Computed values

Sn at the Σ7 (321)[-111] symmetric tilt grain boundary in fcc Rh, one solute atom per 0.81 nm²
functional: DFT-PBEsol
remark: only its sign in r2SCAN was checked against measurements
Rice-Wang strengthening energy per solute atom (positive = strengthening, negative = embrittling), solute in its most stable site on either fracture surface: -1.69 eV

the reaction Ru(PhEt)(chd)* → Ru(PhEt)* + chd* on Ru(10-15) precovered with 5.9 O per nm², 1.69 nm² cell, PhEt: ethylbenzene, chd: 1,3-cyclohexadiene
functional: r2SCAN+rVV10//rev-vdW-DF2
remark: the same calculation in rev-vdW-DF2 missed its lab check on clean surfaces' barriers; a bond is so stretched that an adsorbate may be little more than its pieces; the layer rearranges into a higher form than its reference, and a lower one may exist; the barrier may be far too high, as the path may not begin at the reactant's lowest pose; the search may have missed a lower arrangement of the layer; only an estimate, as no saddle converged
transition-state energy relative to the adsorbed reactant: 1.05 eV

SiH3Cl* → SiH2Cl* + H* on Cl-precovered Ni/Si-terminated NiSi(111) (6.9 Cl/nm²), lateral cell area: 1.16 nm²
functional: RPBE//rev-vdW-DF2
remark: not checked against measurements; the layer rearranges into a higher form than its reference, and a lower one may exist
energy change of the surface reaction, each species adsorbed on its own: 0.51 eV

amorphous oxide of In and Ga in the atomic ratio 1:1, O atom (bonded to 3 In and 1 Ga; 3.00 Å from the defect) at interstitial H (charge -1; as a hydroxyl; nearest metals In at 2.4 Å, Ga at 2.6 Å, In at 2.8 Å, Ga at 3.1 Å and Ga at 3.3 Å)
functional: LAK on r2SCAN geometries
remark: such values missed their lab check; a learned potential made the glass; metals trap two of the electrons, and in HSE06 such forms are almost never as stable as charge +1
¹⁷O quadrupole coupling constant (C_Q): -2.04 MHz

a shorted capacitor of polar (Pca21) Hf0.5Zr0.5O2 (001) between W(110) electrodes, 8 cation planes thick, ordered alloy, bcc W strained to fit the film, single domain, polarization counted from cubic fluorite, with Ga in place of all the outermost cations and 1/2 O removed for each outermost cation at its top interface
functional: LDA on r2SCAN+rVV10 geometries
remark: not checked against measurements; an interface reacted
shift in the average of the top and bottom electron barriers on switching the polarization from down to up: -0.67 eV
E_up − E_down per unit area: -1.27 J/m^2

Mo((CH3)3CN)2(N(CH3)2)2 adsorbed on Mo(321) precovered with 9.0 NH per nm², lateral cell area: 1.67 nm²
functional: optB88-vdW//rev-vdW-DF2
remark: the same calculation in rev-vdW-DF2 missed its lab check on clean surfaces; the layer rearranges into a higher form than its reference, and a lower one may exist; it may split as it lands; the search may have missed a lower arrangement of the layer
adsorption energy E_ads (negative = bound): -2.39 eV

amorphous oxide of Ga and Zn in the atomic ratio 2:1, O atom (bonded to 1 Ga and 3 Zn; 3.26 Å from the defect) at interstitial H (charge -1; as a hydroxyl; nearest metals Ga at 2.4 Å, Zn at 2.5 Å, Ga at 2.7 Å, Zn at 2.8 Å and Ga at 2.9 Å)
functional: LAK on r2SCAN geometries
remark: such values missed their lab check; a learned potential made the glass; metals trap two of the electrons; includes a lasting rearrangement of the glass; the sign means little, as η is near 1
¹⁷O quadrupole coupling constant (C_Q): -1.91 MHz

MgO (Fm-3m), Tc on Mg's site, charge +1, spin 1, about D4h symmetry, nucleus: Mg with 6 O at 2.07 to 2.14 Å, 3.02 Å from the atom with the most spin, mean of 8 alike
functional: DD-PBE0 on HSE06 geometries
remark: the isotropic part lacks core polarization
²⁵Mg isotropic hyperfine coupling constant: -0.43 MHz
b(²⁵Mg) = (A∥ − a)/2: -0.16 MHz

amorphous oxide of In and Ga in the atomic ratio 2:1, O atom (bonded to 3 In and 1 Ga; 2.75 Å from the defect) at an O vacancy (charge 0; the missing O was bonded to 1 In and 2 Ga; nearest metals In at 1.8 Å, Ga at 1.8 Å, Ga at 2.7 Å, Ga at 3.0 Å and In at 3.6 Å)
functional: HSE06 on r2SCAN geometries
remark: such values missed their lab check; a learned potential made the glass; the structure isn't a minimum in HSE06; it may ionize in a larger cell
¹⁷O quadrupole coupling constant (C_Q): -2.50 MHz

a-InGaZnO (In:Ga:Zn = 3:1:1), Ga atom (bonded to 4 O; 3.60 Å from the defect) at an O vacancy with one H 2.7 Å away (charge -1; as H on metal; the missing O was bonded to 2 In and 1 Ga; the metals nearest to the vacant site are In at 1.5 Å, Ga at 1.7 Å, In at 2.9 Å, Zn at 3.2 Å and In at 3.3 Å)
functional: LAK on r2SCAN geometries
remark: such values missed their lab check; a learned potential made the glass; metals trap two of the electrons, and in HSE06 such forms are almost never as stable as charge +1; includes a lasting rearrangement of the glass
NQCC C_Q for Ga-71: -15.9 MHz

α-cristobalite SiO2(101) with a single-silanol density of 4.9 nm⁻², band of the O-H stretch of weakly hydrogen-bonded OH bonded to Si (the higher in wavenumber of 2 such; 2 modes per cell) at the reacting site before the step O-H* + Ir(EtCp)(cod) → O-Ir(cod)* + EtCpH (cod = 1,5-cyclooctadiene), A_cell = 1.6 nm²
functional: DFT-PBEsol
remark: not checked against measurements
IR intensity per cell with the field normal to the surface: 3.4 km/mol

bare m-HfO2(001) surface, surface Hf atom (bonded to 5 O, and to N of the adsorbate; 0.8 Å below the adsorbate-free surface's top heavy atom) beside intact adsorbed HNMe2, θ = 0.95 nm⁻²
functional: r2SCAN+rVV10
remark: the surface is metastable, as it has a lower form
minimum bond distance r_min(Hf–O): 1.98 Å
maximum bond distance r_max(Hf–O): 2.40 Å
interatomic distance of the Hf-N bond (substrate to adsorbate): 2.33 Å

InP (F-43m), C on In's site at the In core of the 90° Shockley partial, Burgers vector 1/6⟨112⟩, line along ⟨110⟩, glide plane (111), core structure: glide set, with the double-period reconstruction, one defect per 16.7 Å of line
functional: HSE06 on r2SCAN geometries
remark: the same calculation in r2SCAN missed its lab check in Si; the core shifts or is rebuilt, so it depends on the defects' spacing
E_b to the dislocation (q = 0, E_b > 0 attractive): 1.55 eV

ZrSSe on GaSe with the Se plane at the interface (Se-Zr-S upward), AbbA CaB stacking, stacking listed bottom to top, anions in uppercase, layers strained to a common in-plane lattice constant
functional: rev-vdW-DF2 with spin-orbit coupling
remark: not checked against measurements
computed energy gap: 0.5 eV

the reaction Al(N(CH3)2)2* + NiCl2* → Al(N(CH3)2)2Cl* + NiCl* on Al-terminated NiAl(100)
functional: optB88-vdW//rev-vdW-DF2
remark: the same calculation in rev-vdW-DF2 missed its lab check; the saddle is only one stage's, and another may be higher; DFT didn't follow the whole path
ΔE‡ from the separately adsorbed reactants: 0.64 eV

a-InGaZnO (In:Ga:Zn = 1:3:6), Ga atom (neighbours O at 1.85, 1.89, 1.89 and 1.91 Å; nearest metal Ga at 2.95 Å), quenched, defect-free, sample ID 6
functional: r2SCAN ΔSCF
remark: not checked against measurements; a learned potential made the glass
ΔE_B(Ga 2p) with respect to the pristine-film Ga average: 0.38 eV

Al(N(CH3)2)3 adsorbed on Al-terminated RuAl(100) precovered with 14.9 Al per nm², 1.61 nm² cell
functional: r2SCAN+rVV10//rev-vdW-DF2
remark: the same calculation in rev-vdW-DF2 missed its lab check on clean surfaces; the surface itself rearranges; the layer is metastable
adsorption energy E_ads (negative = bound): -2.59 eV
ΔΔE_ads vs. clean surface (positive = weaker binding): 0.53 eV

Si(CH2CH2CF3)(OH)2-OSiH3 cluster (modelling a low-k film or a silane monolayer) undergoing Si-O bond cleavage by OH⁻ in water, 3 additional explicit H₂O, etchant at 1 mol L⁻¹, associative reaction path
functional: ωB97M-V/SMD//B3LYP-D4
remark: this method missed its lab check; the change with temperature is unreliable
free energy of activation ΔG_act (80 °C, max. rise from reactants or any prior minimum): 55.9 kJ/mol
log10 of the Eyring rate constant per bond (s⁻¹) at 80 °C and 1 M etchant: 4.6

GaN, (Mn_Ga–Be_i) defect complex, charge +1, spin 5/2, about Cs symmetry, nucleus: N with 1 Be at 1.66 Å, 3 Ga at 1.98 to 2.06 Å and 1 Mn at 2.18 Å, 2.18 Å from the atom with the most spin, mean of 2 alike
functional: DFT-HSE06
¹⁴N isotropic hyperfine coupling constant: 2.85 MHz
¹⁴N anisotropic hyperfine constant b (A∥ = a + 2b): 0.45 MHz
¹⁴N quadrupole coupling constant e²qQ/h: -1.18 MHz
asymmetry parameter of the electric-field-gradient (EFG) tensor: 0.40
Voronoi atomic spin population ρ: 0.063 electrons
s contribution to the site's PAW-sphere spin magnetisation: 0.005 electrons

fluorinated α-Al2O3(0001) with 10.2×10¹⁴ F/cm², reaction Al* + 3 F* + 2 THF(g) → Al vacancy + AlF3(THF)2(g) at a top Al atom (originally bonded to 3 F and 3 O), restructured surface, 1.37 nm² supercell
functional: HSE06-D3(BJ)//r2SCAN+rVV10
remark: not checked against measurements; the surface has many rebuilt forms, and lower ones may exist
energy of the overall reaction per atom removed: 2.21 eV

hexafluorobutadiene adsorbed on W(110), with half a layer of O in threefold hollows (2×1), coverage 0.88 × 10¹⁴ cm⁻², molecular state
functional: r2SCAN+rVV10
adsorbate net charge from Bader analysis: -0.94 e
Φ(with adsorbate) − Φ(without adsorbate): 0.36 eV

(100) germanium with a 2×1 dimer reconstruction and every dimer atom singly H-terminated, etch step (*Ge)2(*GeH)Ge• + SF4(g) → (*Ge)2(*GeH)GeF + SF3(g) (the dangling bond taking F from SF4), 1.28 nm² slab model
functional: r2SCAN+rVV10
remark: not checked against measurements; a structure isn't fully relaxed
reaction energy ΔE_r (free reactants → free products): -0.77 eV
desorption energy E_des of the volatile product: 0.45 eV

Mn_6 cluster on the bare buckled-dimer Si(100) surface in its p(2×2) cell, putative global minimum, unreacted with the surface
functional: HSE06+D3(BJ)//r2SCAN+rVV10
remark: the same calculation in r2SCAN+rVV10 missed its lab check; an atom lies within the surface; the flat form isn't level
binding energy per atom relative to free atoms (positive = bound): 2.83 eV

zb-GaN:Mg,W with Mg on 6.25% and W on 2.08% of cation sites, fully relaxed Ga44Mg3WN48 supercell, one special quasi-random structure
functional: HSE06 on r2SCAN+rVV10 geometries
remark: not checked against measurements
VBO vs. wurtzite phase, anion-site alignment: -0.09 eV
shift of the conduction band minimum from its wurtzite-phase value, referenced to the anions: 0.19 eV